Simulation summary

N on O's site in amorphous In-Ga-Zn oxide (In:Ga:Zn = 3:1:2), at an O site originally bonded to Ga at 1.88 Å, Zn at 1.98 Å, In at 2.11 Å, In at 2.27 Å | HSE06 (relaxed in HSE06) (remark: a learned potential made the glass; not checked against measurements, and a related check on crystals missed; the RPA puts such levels lower in energy; one site in one model; may include the glass's own relaxation) | charge-state transition level (+1/−1) under the CBM: 0.95 eV